DFT results

clean Si(001)-2×1, reaction SiH3Cl(g) → SiH2Cl* + H* (dissociative adsorption; SiH2Cl goes to the Ge atom and H to the Si atom) at the two atoms of one dimer (bare Si and bare Ge), 2.36 nm² cell | transition-state theory on r2SCAN+rVV10 (remark: this method missed its lab check on barriers) | log10 of the rate constant of crossing the barrier in s⁻¹ (from the adsorbed state, 800 °C) 11.1 | log10 of the rate constant of crossing the barrier in s⁻¹ (from the adsorbed state, 1000 °C) 11.3
otherwise hydrogen-terminated Si(110) surface, reaction Si2H5* + H* → SiH2* + SiH4(g) (elimination from an adsorbed fragment; the group's SiH3 leaves with the other site's H, and its Si atom bonds to that site) at two bonded surface atoms (Si-Si2H5 and Si-H), calculated in a cell of 1.25 square nanometers | transition-state theory on HSE06-D3(BJ)//r2SCAN+rVV10 with a CCSD(T) cluster correction (remark: not checked against measurements; a lower path may exist) | log10 of the rate constant of crossing the barrier in s⁻¹ (400 °C) -9.8 | log10 of the rate constant of crossing the barrier in s⁻¹ (600 °C) -4.5 | log10 of the rate constant of crossing the barrier in s⁻¹ (800 °C) -1.2 | log10 of the rate constant of crossing the barrier in s⁻¹ (1000 °C) 1.0
OH-functionalized amorphous SiO₂ at 4.1 OH/nm², etch step (*O)2Si(OH)2 + H2O(g) + H2O(g) → (*O)Si(OH)3 + *OH + H2O(g) (H2O breaking the Si-O back bond, with a second H2O as the proton's relay; once the site has reacted with 1 H2O), initial coordination shell of the reacting Si: 4 O at 1.61, 1.63, 1.63 and 1.63 Å, scissile bond 1.63 Å, supercell area 1.45 nm² | transition-state theory on RPBE//r2SCAN+rVV10 (remark: r2SCAN+rVV10 missed its lab check on barriers; a barrierless path may exist; one patch of a glass that a learned potential made; one site of one small amorphous model; the surface is metastable, as it has a lower form) | log10 of the rate constant of crossing the barrier in s⁻¹ (from the adsorbed state, 25 °C) -16.3 | log10 of the rate constant of crossing the barrier in s⁻¹ (from the adsorbed state, 250 °C) -4.0 | log10 of the rate constant of crossing the barrier in s⁻¹ (from the adsorbed state, 600 °C) 2.5
β-Si₃N₄(0001) surface with 6.0 OH groups and 6.0 NH groups per nm², etch step (*N)2(*NH)SiF + HF(g) + NH3(g) → (*N)(*NH)SiF2 + *NH + NH3(g) (HF breaking the Si-N back bond (to *N), with NH3 as the proton's relay), computational cell spanning 1.50 nm² in the surface plane | transition-state theory on r2SCAN+rVV10 (remark: this method missed its lab check on barriers; the products lie above the transition state; the surface is metastable, as it has a lower form) | log10 of the rate constant of crossing the barrier in s⁻¹ (from the adsorbed state, 25 °C) -5.1 | log10 of the rate constant of crossing the barrier in s⁻¹ (from the adsorbed state, 250 °C) 2.5 | log10 of the rate constant of crossing the barrier in s⁻¹ (from the adsorbed state, 600 °C) 6.5